Computed values

Compound & Space group & System & Theory & Remark & Result \\
\hline
La3MnGaS7 & P63 & - & MGGAC & not the ground state & max. atomic spin moment ms 4.412 μ_B \\
Ru3PtGeSi3 (110) surface & P4mm, No. 99 & 6.3 Å thick layer & HSE06 & - & computed VBM–CBM gap 0.00 eV \\